DFT results

Q: What does r2SCAN give for CuGaOS [P2_1/c]?
A: The net spin moment is 0.0 μB/atom.

Q: What does r2SCAN give for Y11PdF36 [P1]?
A: The net spin moment is 0.0 μB/atom.